MoFe5Pt6 (Immm) / DFT-r2SCAN / free-carrier plasma frequency: 4.13 eV / r.m.s. Fermi speed: 4.12 ×10⁵ m/s / ρ·λ: 12.9 ×10⁻¹⁶ Ω m² / minimum plasma frequency: 3.69 eV / highest plasma frequency ωp in any direction: 4.54 eV / best-axis ρλ: 10.2 ×10⁻¹⁶ Ω m²
WFe14Al (P4/mmm) / DFT-r2SCAN / absolute value of the spin moment μS at the W site (SOC included): 0.72 Bohr magnetons / total spin moment (SOC included): 33.89 μB per formula unit
KInCr2O8 (R-3) / DFT-r2SCAN / K 3p electron count per atom (filled states): 6.0 / VBM-referenced center of mass of the occupied K 3p partial DOS: -10.70 eV / In 5s electron count per atom (filled states): 0.5 / VBM-referenced center of mass of the occupied In 5s partial DOS: -5.14 eV / In 5p electron count per atom (filled states): 0.6 / VBM-referenced center of mass of the occupied In 5p partial DOS: -3.61 eV
BaAu4Bi4 (P4_2/nmc) / r²SCAN+rVV10 / imaginary part of the interband dielectric function at 0.5 eV: 37 / imaginary part of the interband dielectric function at 0.75 eV: 45 / imaginary part of the interband dielectric function at 1 eV: 38 / imaginary part of the interband dielectric function at 1.25 eV: 30 / imaginary part of the interband dielectric function at 1.5 eV: 34 / imaginary part of the interband dielectric function at 2 eV: 28
Gd6ZnSi2S14 (P3) / r²SCAN shifted to the HSE06 gap / absorption threshold for vertical transitions at α = 1 μm⁻¹: 3.19 eV / computed E_onset − Eg: 0.24 eV / absorption threshold for vertical transitions at α = 10 μm⁻¹: 3.42 eV / direct absorption coefficient at 589 nm: 0.00 per μm / ideal solar cell efficiency for a 0.5 μm thick absorber with direct absorption only: 3.0 %
Li3ScNp2Se6 (C2/m) / DFT-r2SCAN / convex hull distance ΔE_hull: 20 meV per atom / atomisation energy per atom: 4.49 eV atom⁻¹ / ρ_calc: 5.99 g cm⁻³ / formation energy per atom including spin-orbit coupling: -1.732 eV atom⁻¹
Na4Cr3UO14 (P-1) / r²SCAN shifted to the HSE06 gap / n∞: 1.95 / clamped-ion dielectric permittivity ε(∞): 3.79 / n(589 nm): 2.02 / Δn (long-wavelength limit): 0.022 / refractive-index anisotropy at 589 nm: 0.041 / Abbe value: 18
C6H10O2S (Pnma) / r²SCAN+SOC / SOC-induced valence-band spin splitting: 0.00 meV / linear spin-splitting coefficient for holes: 0.00 eV Å / conduction-band spin splitting: 0.00 meV / conduction-band spin-splitting constant α: 0.00 eV Å